bare Pd(111), Cl atom (bonded to 3 Pd of the surface) of reacted SiCl4 (split into Cl3Si (on Pd) and Cl (on Pd)), coverage 0.95 per nm²
functional: r²SCAN+rVV10
remark: other products may be lower
shortest bond length Cl-Pd (to the surface): 2.42 Å
longest bond length Cl-Pd (to the surface): 2.43 Å
height above the adsorbate-free surface's top heavy atom: 1.8 Å